DFT results

[r²SCAN+rVV10] double perovskite Sr2CoNbO6 (Fm-3m), As(O) center, site fraction 1/24 (remark: doubtful: it includes the strain energy of another functional's geometry): substitutional energy = 8.21 eV